Simulation summary

| crystal | system | theory | remark | energy of the molecule beside the bond before it reacts (relative to the free gas and the empty glass) [eV] |
|---|---|---|---|---|
| a-Si₄O₅N₂ | reaction Si-O + H2 → Si-H + H-O of one molecule with one Si-O bond, single typical site: bond length 1.62 Å, Si under attack with 3 O and 1 N neighbors, departing O with 2 Si neighbors and a bond angle of 124° | r2SCAN on r2SCAN+rVV10 geometries | not checked against measurements; a learned potential made the glass | 0.04 |
| amorphous GeSe2 | reaction Ge-Se + NH3 → Ge-NH2 + H-Se of one molecule with one Ge-Se bond, at one 2.35 Å bond picked as typical, with the attacked Ge bonded to 4 Se, and the leaving Se to 2 Ge at an angle of 107° to the bond | rev-vdW-DF2 on r2SCAN+rVV10 geometries | not checked against measurements; a learned potential made the glass | -0.08 |